First-principles data

With r2SCAN+rVV10, we obtain for IrSeI (space group Pmmn) a net magnetization of 0.00 μB per atom.
With r²SCAN, we obtain for orthorhombic Mg5Ag (space group Amm2) a net magnetization of 0.00 μB per atom.
With GGA-PBE, we obtain for hexagonal NaI (space group P63mc) a net magnetization of 0.00 μB per atom.
With r2SCAN+rVV10, we obtain for K5TlP2S (space group Imm2) a net magnetization of 0.00 μB per atom.
With r²SCAN, we obtain for Cr2S3 (space group Pnma) a net magnetization of 0.00 μB per atom.
With r²SCAN, we obtain for rhombohedral CoReO4Cl (space group R3m) (remark: the magnetic order is undecided) a net magnetization of 0.00 μB per atom.
Calculations on hexagonal YNiAs (space group P-62m) with r²SCAN yield a net magnetization of 0.00 μB per atom.
Calculations on SrMnIrO6 (space group Pna21) with r²SCAN yield a net magnetization of 0.00 μB per atom.
With r²SCAN, we obtain for orthorhombic SrLaCl3 (space group Cmmm) a net magnetization of 0.00 μB per atom.
With r²SCAN, we obtain for orthorhombic PdTlPb2 (space group Cmce) a net magnetization of 0.00 μB per atom.
Calculations on orthorhombic TaO2F (space group Cmcm) with r2SCAN+rVV10 yield a net magnetization of 0.00 μB per atom.
Calculations on monoclinic Si3ON3H (space group Cc) with r²SCAN yield a net magnetization of 0.00 μB per atom.
With rev-vdW-DF2, we obtain for monoclinic Si3I6Cl2 (space group C2) a net magnetization of 0.00 μB per atom.
Calculations on orthorhombic ScIr2Si2 (space group Pbcm) with r²SCAN yield a net magnetization of 0.00 μB per atom.
Calculations on orthorhombic LiBaLuS3 (space group Cmcm) with r²SCAN yield a net magnetization of 0.00 μB per atom.
With r2SCAN+rVV10, we obtain for orthorhombic BeAlAsTe (space group Pca21) a net magnetization of 0.00 μB per atom.